Calculated properties

* a-InGaZnO4 cooled at a rate of 3 × 10¹² K/s, Zn atom (neighbours O at 1.89, 1.98 and 2.00 Å; nearest metal Ga at 2.78 Å; 2.04 Å from the defect) at an O vacancy (charge +1; the missing O was bonded to 1 Ga and 2 Zn; nearest metals Ga at 1.5 Å, Zn at 2.0 Å, Zn at 2.0 Å, Ga at 2.9 Å and Ga at 3.0 Å): LAK on r²SCAN geometries (remark: not checked against measurements; a learned potential made the glass; the isotropic part lacks core polarization; this form is never the stable one in HSE06) Fermi contact term a_iso for ⁶⁷Zn 70.0 MHz, ⁶⁷Zn hyperfine coupling A_xx (smallest-magnitude principal value) 62.0 MHz, intermediate-magnitude ⁶⁷Zn A-tensor principal component 64.0 MHz, largest-magnitude ⁶⁷Zn A-tensor principal component 86.0 MHz
* amorphous In-Ga-Zn oxide (In:Ga:Zn = 1:3:6), Zn atom (neighbours O at 1.93, 1.95, 2.03, 2.27 and 2.37 Å; nearest metal Zn at 2.99 Å; 3.49 Å from the defect) at an O vacancy (charge +1; the missing O was bonded to 1 In, 1 Ga and 2 Zn; nearest metals Ga at 1.8 Å, In at 2.0 Å, Zn at 2.1 Å, Zn at 2.1 Å and Zn at 3.5 Å): r²SCAN (remark: not checked against measurements; a learned potential made the glass; the isotropic part lacks core polarization; this form is never the stable one in HSE06) Fermi contact term a_iso for ⁶⁷Zn 15.4 MHz, ⁶⁷Zn hyperfine coupling A_xx (smallest-magnitude principal value) 14.6 MHz, intermediate-magnitude ⁶⁷Zn A-tensor principal component 14.8 MHz, largest-magnitude ⁶⁷Zn A-tensor principal component 16.8 MHz
* amorphous Ga-Zn-O with Ga:Zn = 1:2, Zn atom (neighbours O at 1.94, 1.95 and 2.01 Å; nearest metal Zn at 2.90 Å; 3.78 Å from the defect) at an O vacancy holding one H (charge 0; as H on metal; the missing O was bonded to 1 Ga and 3 Zn; nearest metals Zn at 1.7 Å, Zn at 1.9 Å, Zn at 2.3 Å, Ga at 2.7 Å and Zn at 3.3 Å): r²SCAN (remark: not checked against measurements; a learned potential made the glass; the isotropic part lacks core polarization; this form is never the stable one in HSE06) Fermi contact term a_iso for ⁶⁷Zn 122 MHz, ⁶⁷Zn hyperfine coupling A_xx (smallest-magnitude principal value) 116 MHz, intermediate-magnitude ⁶⁷Zn A-tensor principal component 118 MHz, largest-magnitude ⁶⁷Zn A-tensor principal component 132 MHz
* amorphous Ga-Zn-O with Ga:Zn = 1:5, Zn atom (neighbours O at 1.90, 1.93 and 2.00 Å; nearest metal Zn at 2.62 Å; 1.88 Å from the defect) at an O vacancy holding one H (charge 0; as H on metal; the missing O was bonded to 4 Zn; nearest metals Zn at 1.9 Å, Zn at 1.9 Å, Zn at 1.9 Å, Zn at 2.7 Å and Zn at 2.9 Å): r²SCAN (remark: not checked against measurements; a learned potential made the glass; it may ionize in a larger cell; the isotropic part lacks core polarization; this form is never the stable one in HSE06) Fermi contact term a_iso for ⁶⁷Zn 222 MHz, ⁶⁷Zn hyperfine coupling A_xx (smallest-magnitude principal value) 210 MHz, intermediate-magnitude ⁶⁷Zn A-tensor principal component 214 MHz, largest-magnitude ⁶⁷Zn A-tensor principal component 242 MHz